DFT (r2SCAN) gives hexagonal Li2CoSi3 (space group P-6m2, No. 187) a volumetric mass density of 3.20 g/cm3, a decomposition energy (negative if stable) of 165 meV per atom, an atomisation energy per atom of 3.82 eV/atom and a density of states at the Fermi level of 0.20 per eV per atom.

DD-r²SCANH with spin-orbit coupling gives tetragonal LuSF (space group P4/nmm, No. 129) a smallest vertical gap relative to the band gap E_g, both from DD-r2SCANH of 0.00 eV.

DD-r²SCANH with spin-orbit coupling predicts that orthorhombic strontium metaphosphate (space group Fdd2, No. 43) has a computed bandgap energy of 10.10 eV. As measured, SrP2O6 (amorphous) has an optical gap of 6.8 eV (metaphosphate glass, thin sample, edge at 180 nm, VUV transmission edge).

r²SCAN+rVV10 gives orthorhombic aluminum chloride oxide (space group Pmmn, No. 59) a volumetric mass density of 2.95 g/cm3, a decomposition energy (negative if stable) of 5 meV per atom and an atomisation energy per atom of 5.33 eV/atom. When it is measured, the density is 2.6 g/cm³ (powder, X-ray density, X-ray diffraction).

r²SCAN+rVV10 predicts that orthorhombic indium manganite (space group Pnma, No. 62) has a heat of formation of -1.98 eV/atom.

diffusion Monte Carlo on cohesion (with LDA's fixed nodes) predicts that monoclinic ordered Be3As1.5P0.5 (space group C2, No. 5) has an E_coh (DMC) of 3.40 eV/atom.

r²SCAN+U predicts that rhombohedral FeAl3O6 (space group R-3, No. 148) (remark: the magnetic order is undecided) has a net magnetization of 0.50 μB per atom.

hybrid DFT (HSE06) predicts that tetragonal anhydrous cadmium sulfate (space group I41/amd, No. 141) has a computed direct band gap of 5.44 eV.

hybrid DFT (HSE06) predicts that BaCaP6 (space group P1) has a computed bandgap energy of 0.78 eV.

DFT (PBE) predicts that C49 zirconium disilicide has a volumetric mass density of 4.86 g/cm3, a decomposition energy (negative if stable) of -34 meV per atom, an atomisation energy per atom of 5.77 eV/atom and a density of states at the Fermi level of 0.23 per eV per atom. In the lab, ZrSi2 (Cmcm) shows a density of 4.88 g/cm³ (orthorhombic, theoretical density).

G₀W₀@r²SCAN (with r²SCAN's spin-orbit coupling added) predicts that cubic perovskite rubidium magnesium trifluoride (space group Pm-3m, No. 221) has a computed direct QP gap (G₀W₀+SOC) of 12.34 eV and a computed energy of the minimum direct gap above E_g in G₀W₀ with SO coupling of 0.12 eV.

an optimally tuned hybrid (PBE-based) gives ilmenite NaBiO3 (space group R-3) a tuned fraction of short-range exact exchange of 19.4 % and a Wannier function spread (tuning orbital) of 0.91 Å².

DFT (r2SCAN) gives cubic Mn8Ni6Si3 (space group Pm-3m, No. 221) a volume of 13.4 Å³ per atom.

DFT (r2SCAN) gives monoclinic KSbP2S6 (space group P21, No. 4) a heat of formation of -0.58 eV/atom.

DFT (r2SCAN) predicts that K3Ir2O7 (space group I4/mmm) has a volumetric mass density of 6.29 g/cm3, an atomisation energy per atom of 4.23 eV/atom and a density of states at the Fermi level of 0.252 per eV per atom.

DFT (r2SCAN) predicts that tetragonal Tl5Te2I (space group I4/mcm, No. 140) has a volumetric mass density of 8.10 g/cm3, a decomposition energy (negative if stable) of -27 meV per atom and an atomisation energy per atom of 2.51 eV/atom.